DFT results

We ran r2SCAN on AlNbSc<sub>2</sub>B<sub>8</sub> (P6/mmm, no. 191) and found that its unscreened plasma energy of free electrons is 4.20 eV, its least unscreened plasma energy over polarisations is 3.92 eV, its lowest plasmon is 21.38 eV, its sunlight absorbed by an opaque piece is 46 %, its daylight through a 10 nm film is 20 % and its width of hyperbolic range is 0.00 eV.
When PdSr (Pnma, no. 62) is calculated with r2SCAN, the elastic constant (C11) is 65.1 GPa, the elastic constant (C12) is 33.1 GPa, the elastic constant (C13) is 26.5 GPa, the elastic constant (C22) is 65.8 GPa, the elastic constant (C23) is 38.4 GPa and the elastic constant (C33) is 66.2 GPa.